DFT results

When CuZn18W17N36 in P3m1, #156 is calculated with DFT-r2SCAN, the density is 11.39 g/cm³, the energy above competing phases is 111 meV/atom and the cohesive energy is 5.04 eV/atom.